At the GGA-PBEsol level, AuCoS₂(010) surface (No. 13) (16.6 Å film) shows a surface energy per unit area of 0.71 J m-2.